When thermal ALD of CoAl on Al/Co-terminated CoAl(110) from Co(tmeda)Cl2, then Al(CH3)3 (doses: 10 Pa for 2 s then 100 Pa for 10 s, with 5 s purges, tmeda: tetramethylethylenediamine) is calculated with a mean-field microkinetic model on RPBE//rev-vdW-DF2 (worse than guessing on published processes) (remark: this model missed its lab check; the model has no sink for the precursor's carbon, so any that stays limits growth; no growth of CoAl, with solid C favoured; that may be false, as this functional puts deposition too far uphill; the co-reactant alone keeps depositing its own metal), the net Al growth per cycle (300 °C) is 0.27 atoms/nm² and the net Co growth per cycle (300 °C) is 0.00 atoms/nm².
When thermal ALD of ZrAl3 on Al-terminated D023-ZrAl3(110) from Zr(N(CH3)2)3Cp, then AlI3, then H2 (doses: 10 Pa for 2 s then 100 Pa for 10 s then 100 Pa for 10 s, with 5 s purges) is calculated with a mean-field microkinetic model on RPBE//rev-vdW-DF2 (worse than guessing on published processes) (remark: this model missed its lab check; the model has no sink for the precursor's carbon, so any that stays limits growth; saturation is unsure, as dense layers rebuild the surface; no growth of ZrAl3; that may be false, as this functional puts deposition too far uphill), the net Al growth per cycle (100 °C) is 0.00 atoms/nm², the net Zr growth per cycle (100 °C) is 0.00 atoms/nm², the net Al growth per cycle (200 °C) is -0.053 atoms/nm² and the net Zr growth per cycle (200 °C) is -0.018 atoms/nm².
When thermal ALD of NiAl on Al-terminated NiAl(100) from Ni(tmeda)Cl2, then AlCl3, then H2 (doses: 10 Pa for 2 s then 100 Pa for 10 s then 100 Pa for 10 s, with 5 s purges, tmeda: tetramethylethylenediamine) is calculated with a mean-field microkinetic model on r2SCAN+rVV10//rev-vdW-DF2 (worse than guessing on published processes) (remark: this model missed its lab check; growth from the precursor alone may be false; the precursor already loosens a ligand as it lands; the model has no sink for the precursor's carbon, so any that stays limits growth; the precursor may be bound too weakly, as this method favours another spin; no growth of NiAl; that may be false, as this functional puts deposition too far uphill), the net Al growth per cycle (100 °C) is 0.00 atoms/nm², the net Ni growth per cycle (100 °C) is 0.00 atoms/nm², the net Al growth per cycle (200 °C) is 0.0064 atoms/nm² and the net Ni growth per cycle (200 °C) is 0.022 atoms/nm².
When thermal ALD of CuAl2 on Al/Cu-terminated θ-CuAl2(101) from [Cu(iPr-amd)]2, then Al(N(CH3)2)3, then H2 (doses: 10 Pa for 2 s then 100 Pa for 10 s then 100 Pa for 10 s, with 5 s purges, iPr-amd: N,N'-diisopropylacetamidinate) is calculated with a mean-field microkinetic model on RPBE//rev-vdW-DF2 (worse than guessing on published processes) (remark: this model missed its lab check; growth from the precursor alone may be false; the precursor already loosens a ligand as it lands; the model has no sink for the precursor's carbon, so any that stays limits growth; saturation is unsure, as dense layers rebuild the surface; no growth of CuAl2, with solid AlN favoured; that may be false, as this functional puts deposition too far uphill), the net Al growth per cycle (100 °C) is 0.00 atoms/nm² and the net Cu growth per cycle (100 °C) is 0.00 atoms/nm².
We ran a mean-field microkinetic model on RPBE//rev-vdW-DF2 (worse than guessing on published processes) on thermal ALD of RuAl on Al/Ru-terminated RuAl(110) from Ru(Me-amd)2(CO)2, then Al(CH3)3 (doses: 10 Pa for 2 s then 100 Pa for 10 s, with 5 s purges, Me-amd: N,N'-dimethylacetamidinate) (remark: this model missed its lab check; the precursor already loosens a ligand as it lands; the model has no sink for the precursor's carbon, so any that stays limits growth; no growth of RuAl, with solid C favoured; that may be false, as this functional puts deposition too far uphill) and found that its net Al growth per cycle (100 °C) is 0.00 atoms/nm², its net Ru growth per cycle (100 °C) is 0.00 atoms/nm², its net Al growth per cycle (300 °C) is 0.029 atoms/nm² and its net Ru growth per cycle (300 °C) is 0.00 atoms/nm².
We ran a mean-field microkinetic model on optB88-vdW//rev-vdW-DF2 (worse than guessing on published processes) on Ni2Al3-on-Ni2Al3(10-11) thermal ALD (Al-terminated starting surface, Ni(CO)4 pulse, then Al(CH3)2Cl pulse, then H2 pulse) (doses: 10 Pa for 2 s then 100 Pa for 10 s then 100 Pa for 10 s, with 5 s purges) (remark: this model missed its lab check; growth from the precursor alone may be false; the model has no sink for the precursor's carbon, so any that stays limits growth; unlimited, CVD-like growth from an endless supply of gas, with solid C favoured; the amount may depend on the film's assumed reach) and found that its net Al growth per cycle (400 °C) is 640 atoms/nm² and its net Ni growth per cycle (400 °C) is 540 atoms/nm².
We ran a mean-field microkinetic model on optB88-vdW//rev-vdW-DF2 (worse than guessing on published processes) on thermal ALD of CuAl on Al/Cu-terminated η2-CuAl(001) (axes b < c < a) from Cu(dmap)2, then AlH(CH3)2 (doses: 10 Pa for 2 s then 100 Pa for 10 s, with 5 s purges, dmap: 1-dimethylamino-2-propoxide) (remark: this model missed its lab check; growth from the precursor alone may be false; the precursor already loosens a ligand as it lands; the model has no sink for the precursor's carbon, so any that stays limits growth; saturation is unsure, as dense layers rebuild the surface; unlimited, CVD-like growth from an endless supply of gas, off the film's composition, with solid C favoured; the amount may depend on the film's assumed reach; the co-reactant alone keeps depositing its own metal) and found that its net Al growth per cycle (300 °C) is 160000 atoms/nm² and its net Cu growth per cycle (300 °C) is 24 atoms/nm².
We ran a mean-field microkinetic model on rev-vdW-DF2 (worse than guessing on published processes) on thermal Al3Ti ALD on Al-terminated Al3Ti(110) with Ti(CH3CH(CH3)O)4 as the titanium precursor and AlH(CH3)2 as the subsequent co-reactant (doses: 10 Pa for 2 s then 100 Pa for 10 s, with 5 s purges) (remark: this model missed its lab check; the model has no sink for the precursor's carbon, so any that stays limits growth; saturation is unsure, as dense layers rebuild the surface; the cycles deposit an excess of the co-reactant's metal, with solid Al2O3 favoured; the co-reactant alone keeps depositing its own metal) and found that its net Al growth per cycle (100 °C) is 15 atoms/nm², its net Ti growth per cycle (100 °C) is 0.031 atoms/nm² and its net Ti growth per cycle (200 °C) is 0.012 atoms/nm².